First-principles data

With r2SCAN-D4/SMD//B3LYP-D4, we obtain for the aqueous-phase reaction of F⁻ with Si(SiH$_3$)$_2$(OH)-SiH$_3$ (Si cluster model) that breaks the Si-Si bond (6 added explicit waters, c(etchant) = 1 mol/L, associative path instead of the lowest path located) (remark: this method missed its lab check) an overall free-energy barrier ΔG‡ (25 °C, largest climb from the reactants or any earlier minimum) of 68.7 kJ mol⁻¹. Calculations on HF-mediated Si–N bond cleavage in the Si(NH$_2$)(OH)$_2$-NH$_2$ cluster model of SiN_x in water (3 added explicit waters, c(etchant) = 1 mol/L, associative path instead of the lowest path located) with PBE0-D3(BJ)/SMD//B3LYP-D4 (remark: this method missed its lab check; ωB97M-V's Si-N barriers are far below those from measured etch rates) yield an overall free-energy barrier ΔG‡ (25 °C, largest climb from the reactants or any earlier minimum) of 37.6 kJ mol⁻¹.